Calculated properties

r2SCAN run on cubic tantalum metal (Im-3m), (111) biaxial tension, equal in-plane strains, zero out-of-plane normal stress (remark: past the first instability in r2SCAN) finished: strain energy (at 20% biaxial strain) = 916.7 meV/atom, strain energy (at 22% biaxial strain) = 1084.2 meV/atom, strain energy (at 24% biaxial strain) = 1256.7 meV/atom, strain energy (at 26% biaxial strain) = 1432.3 meV/atom, strain energy (at 28% biaxial strain) = 1609.5 meV/atom, strain energy (at 30% biaxial strain) = 1786.6 meV/atom
r2SCAN run on hexagonal zirconium boride (P6/mmm), AlB2-type, (10-11)[-12-10] shear, other stress components relaxed finished: strain energy (at 29.8% shear strain) = 532.8 meV/atom
r2SCAN run on cubic aluminium (Fm-3m), pure shear stress on the (110) plane in the [001] direction finished: strain energy (at 1.4% shear strain) = 0.5 meV/atom, strain energy (at 3.5% shear strain) = 2.9 meV/atom, strain energy (at 7% shear strain) = 11.5 meV/atom, strain energy (at 10.5% shear strain) = 25.7 meV/atom, strain energy (at 14% shear strain) = 45.3 meV/atom, strain energy (at 17.5% shear strain) = 69.5 meV/atom
r2SCAN run on cubic nickel monoaluminide (Pm-3m), strained along the (111) plane normal, no lateral cell relaxation (remark: past the first instability in r2SCAN) finished: strain energy (at 15% tensile strain) = 188.8 meV/atom, strain energy (at 18% tensile strain) = 250.3 meV/atom, strain energy (at 21% tensile strain) = 313.8 meV/atom, strain energy (at 24% tensile strain) = 378.5 meV/atom, strain energy (at 27% tensile strain) = 443.7 meV/atom, strain energy (at 30% tensile strain) = 508.8 meV/atom
r2SCAN run on GaN (P63mc), wurtzite structure, in tension along [10-11], other stresses relaxed finished: strain energy (at 1% tensile strain) = 0.9 meV/atom, strain energy (at 2.5% tensile strain) = 5.7 meV/atom, strain energy (at 5% tensile strain) = 22.7 meV/atom, strain energy (at 7.5% tensile strain) = 50.7 meV/atom, strain energy (at 10% tensile strain) = 88.6 meV/atom, strain energy (at 12.5% tensile strain) = 135.4 meV/atom
r2SCAN run on LiNbO3 (R3c), LiNbO3-type structure, in compression along [10-10], other stresses relaxed (remark: past the first instability in r2SCAN) finished: strain energy (at 18% compressive strain) = 261.8 meV/atom, strain energy (at 20% compressive strain) = 330.9 meV/atom, strain energy (at 21% compressive strain) = 368.3 meV/atom, strain energy (at 22% compressive strain) = 406.6 meV/atom
r2SCAN run on hexagonal carborundum (P63mc), 4H structure, (10-10) plane under equal biaxial tensile strain, unconstrained out of plane (remark: past the first instability in r2SCAN) finished: strain energy (at 16% biaxial strain) = 671.6 meV/atom, strain energy (at 18% biaxial strain) = 808.2 meV/atom, strain energy (at 20% biaxial strain) = 947.4 meV/atom, strain energy (at 22% biaxial strain) = 1086.9 meV/atom, strain energy (at 24% biaxial strain) = 1223.9 meV/atom
r2SCAN run on NiSi (Pnma), MnP-type structure, axes b < a < c, in tension along [100], other stresses relaxed (remark: past the peak, where the crystal may have given way) finished: strain energy (at 4.4% tensile strain) = 10.0 meV/atom
r2SCAN run on aluminium nitride (P63mc), periodically ordered alloy containing 1 S_N per 8 N lattice sites, wurtzite phase, neutral Al8N7S cell with P3m1 symmetry, sheared on the (10-10) plane in the [-12-10] direction, all other stresses relaxed to zero (remark: run without spin, though a magnetic state lies lower at the highest stress) finished: strain energy (at 21% shear strain) = 158.2 meV/atom, strain energy (at 22.8% shear strain) = 180.7 meV/atom, strain energy (at 24.5% shear strain) = 203.3 meV/atom, strain energy (at 28% shear strain) = 246.7 meV/atom
r2SCAN run on Si (Fd-3m), ordered alloy with B on 1 of 16 Si sites, neutral Si15B cell of symmetry F-43m, in shear on (111) along [11-2], other stresses relaxed finished: strain energy (at 42% shear strain) = 354.8 meV/atom
r2SCAN run on gallium(III) arsenide (F-43m), periodically ordered alloy containing 1 Cd_Ga per 8 Ga lattice sites, Ga7CdAs8 (F-43m), uncharged cell, stretched in the [111] direction with all other strains free to relax finished: strain energy (at 15% tensile strain) = 144.3 meV/atom, strain energy (at 16.2% tensile strain) = 164.6 meV/atom, strain energy (at 17.5% tensile strain) = 183.6 meV/atom
r2SCAN run on MgO (Fm-3m), in shear on (111) along [11-2], other stresses relaxed (remark: past the first instability in r2SCAN) finished: strain energy (at 42% shear strain) = 493.4 meV/atom, strain energy (at 45.5% shear strain) = 553.2 meV/atom, strain energy (at 49% shear strain) = 612.2 meV/atom
r2SCAN run on monoclinic hafnium dioxide (P21/c), baddeleyite, a < b < c, β = 100°, uniaxial strain perpendicular to (010), transverse lattice vectors fixed finished: strain energy (at 1.2% tensile strain) = 2.2 meV/atom, strain energy (at 3% tensile strain) = 13.6 meV/atom, strain energy (at 6% tensile strain) = 50.7 meV/atom, strain energy (at 7.5% tensile strain) = 75.6 meV/atom, strain energy (at 8.5% tensile strain) = 93.6 meV/atom, strain energy (at 9% tensile strain) = 102.4 meV/atom
r2SCAN run on cubic germanium (Fd-3m), pure shear stress on the (001) plane in the [110] direction finished: strain energy (at 21% shear strain) = 183.1 meV/atom, strain energy (at 24.5% shear strain) = 238.7 meV/atom, strain energy (at 26.8% shear strain) = 276.8 meV/atom, strain energy (at 28% shear strain) = 296.4 meV/atom, strain energy (at 29.8% shear strain) = 324.7 meV/atom, strain energy (at 31.5% shear strain) = 352.9 meV/atom
r2SCAN run on CoSi2 (Fm-3m), fluorite-type structure, in compression along [111], other stresses relaxed finished: strain energy (at 0.8% compressive strain) = 0.7 meV/atom, strain energy (at 2% compressive strain) = 4.4 meV/atom, strain energy (at 4% compressive strain) = 18.3 meV/atom, strain energy (at 6% compressive strain) = 42.9 meV/atom
r2SCAN run on hexagonal trisilicon tetranitride (P63/m), β-Si3N4 structure, equibiaxial tensile strain in the (11-20) plane, out-of-plane lattice relaxed finished: strain energy (at 0.8% biaxial strain) = 2.1 meV/atom, strain energy (at 2% biaxial strain) = 12.8 meV/atom, strain energy (at 4% biaxial strain) = 49.5 meV/atom, strain energy (at 6% biaxial strain) = 107.8 meV/atom, strain energy (at 8% biaxial strain) = 184.9 meV/atom, strain energy (at 10% biaxial strain) = 278.3 meV/atom
r2SCAN run on trigonal silicon dioxide (P3121), α-quartz phase, tensile loading in the [10-11] direction, remaining stresses relaxed to zero (remark: the indices depend on the axes' setting, which may be turned 180° about c from the usual one) finished: strain energy (at 1% tensile strain) = 0.3 meV/atom, strain energy (at 2.5% tensile strain) = 1.7 meV/atom, strain energy (at 5% tensile strain) = 6.9 meV/atom, strain energy (at 7.5% tensile strain) = 15.6 meV/atom, strain energy (at 8.8% tensile strain) = 22.1 meV/atom, strain energy (at 10% tensile strain) = 30.7 meV/atom
r2SCAN run on cubic palladium (Fm-3m), [110] tensile deformation with full transverse and shear relaxation (remark: a lower, probably false magnetic state was set aside; run without spin, though a magnetic state lies lower at the highest stress) finished: strain energy (at 8.1% tensile strain) = 17.0 meV/atom, strain energy (at 8.8% tensile strain) = 19.0 meV/atom, strain energy (at 9.4% tensile strain) = 21.0 meV/atom, strain energy (at 10% tensile strain) = 23.1 meV/atom, strain energy (at 10.6% tensile strain) = 25.1 meV/atom, strain energy (at 11.2% tensile strain) = 27.1 meV/atom
r2SCAN run on cubic carbon (Fd-3m), pure shear stress on the (001) plane in the [110] direction finished: strain energy (at 1.4% shear strain) = 2.0 meV/atom, strain energy (at 3.5% shear strain) = 12.7 meV/atom, strain energy (at 7% shear strain) = 50.2 meV/atom, strain energy (at 10.5% shear strain) = 111.4 meV/atom, strain energy (at 14% shear strain) = 193.9 meV/atom, strain energy (at 17.5% shear strain) = 293.4 meV/atom
r2SCAN run on cubic iridium (Fm-3m), (111) biaxial tension, equal in-plane strains, zero out-of-plane normal stress (remark: past the first instability in r2SCAN) finished: strain energy (at 8% biaxial strain) = 349.0 meV/atom, strain energy (at 10% biaxial strain) = 503.1 meV/atom, strain energy (at 12% biaxial strain) = 667.4 meV/atom, strain energy (at 13% biaxial strain) = 754.8 meV/atom, strain energy (at 14% biaxial strain) = 835.6 meV/atom, strain energy (at 16% biaxial strain) = 1001.1 meV/atom
r2SCAN run on hexagonal ruthenium metal (P63/mmc), (10-10) biaxial tension, equal in-plane strains, zero out-of-plane normal stress (remark: past the first instability in r2SCAN) finished: strain energy (at 6% biaxial strain) = 179.2 meV/atom, strain energy (at 8% biaxial strain) = 299.5 meV/atom, strain energy (at 10% biaxial strain) = 438.5 meV/atom, strain energy (at 12% biaxial strain) = 590.0 meV/atom, strain energy (at 13% biaxial strain) = 669.8 meV/atom, strain energy (at 14% biaxial strain) = 746.6 meV/atom
r2SCAN run on cubic boron nitride (F-43m), pure shear stress on the (111) plane in the [1-10] direction finished: strain energy (at 1.4% shear strain) = 1.3 meV/atom, strain energy (at 3.5% shear strain) = 8.1 meV/atom, strain energy (at 7% shear strain) = 32.2 meV/atom, strain energy (at 10.5% shear strain) = 71.8 meV/atom, strain energy (at 14% shear strain) = 125.8 meV/atom, strain energy (at 17.5% shear strain) = 192.9 meV/atom
r2SCAN run on cubic molybdenum (Im-3m), [221] tensile deformation with full transverse and shear relaxation (remark: past the first instability in r2SCAN) finished: strain energy (at 22.5% tensile strain) = 418.5 meV/atom, strain energy (at 25% tensile strain) = 491.7 meV/atom, strain energy (at 27.5% tensile strain) = 563.5 meV/atom
r2SCAN run on cubic strontium titanium oxide (Pm-3m), cubic perovskite structure, in tension along [111], other stresses relaxed (remark: in r2SCAN the structure is unstable, or nearly so, even before it's strained; run without spin, though a magnetic state lies lower at the highest stress) finished: strain energy (at 30% tensile strain) = 679.8 meV/atom, strain energy (at 32.5% tensile strain) = 773.8 meV/atom, strain energy (at 35% tensile strain) = 870.4 meV/atom, strain energy (at 37.5% tensile strain) = 969.3 meV/atom, strain energy (at 40% tensile strain) = 1069.8 meV/atom, strain energy (at 42.5% tensile strain) = 1171.2 meV/atom